First-principles data

IrO8Ru3 in Immm, #71, Si in dilute solid solution
functional: r2SCAN
remark: it replaces Ir
solution energy referenced to the solute chemical potential at saturation: 1.35 eV
volume difference relative to the pure host: -8.0 Å³ per solute atom